Crystal, Space group, System, Theory, Remark, Result
trigonal SbI₃, -, Te on the I site, HSE06, further charges may be stable, transition level above valence band (+3/+1) 0.33 eV; transition level below conduction band (+3/+1) 2.28 eV; transition level above valence band (+1/-1) 0.49 eV; transition level below conduction band (+1/-1) 2.13 eV
fischesserite (Ag₃AuSe₂), -, "Sr on the Ag site, in the growth that favours it most", r2SCAN with HSE06 band edges, -, formation energy with Fermi level at valence band top (charge +1) 0.57 eV; formation energy with Fermi level at valence band top (charge 0) 1.45 eV
YbTl, Pm-3m, "(100) surface, ending in half a plane of Tl over Yb", r2SCAN, -, outer atoms move out from slab middle (Tl) -0.08 Å
YTa3N6, P21/m, "neutral Ta vacancy, site 2e at 0.48 0.25 0.33, Ta-rich", r2SCAN, -, formation energy 7.4 eV
Ir, P63/mmc, "(10-10) surface, ending in Ir over 2 Ir", r2SCAN, -, tensile surface stress averaged over directions 4.2 N/m
diamond cubic Si, -, complex of substitutional C and substitutional Ga, HSE06, shallow levels aren't counted, only stable charge -1 e
cubic SrTiO3, Pm-3m, Cr on Sr's site, r2SCAN with HSE06 band edges, "further charges may be stable; The perfect crystal gains by a distortion that a defect or a carrier set off in another calculation, so it is probably unstable at 0 K, and these numbers are for the undistorted form", unpaired electrons (charge +4) 0.00; unpaired electrons (charge +3) 1; unpaired electrons (charge +1) 3; unpaired electrons (charge 0) 4
NaHF2, Pnnm, "(001) surface, ending in NaHF2 over NaHF2", r2SCAN, -, filled surface states above valence top 0.24 eV; empty surface states below conduction bottom 0.20 eV; tensile surface stress averaged over directions -0.2 N/m